Computed values

AuPd4Sc5 (P4/mmm)
functional: DFT (r2SCAN)
mean Bader charge (Sc): 1.61 e
mean Bader charge (Pd): -1.61 e
mean Bader charge (Au): -1.62 e

Mn3RhSe6 (R3)
functional: DFT (r2SCAN)
mean Bader charge (Mn): 1.18 e
mean Bader charge (Rh): 0.38 e
mean Bader charge (Se): -0.65 e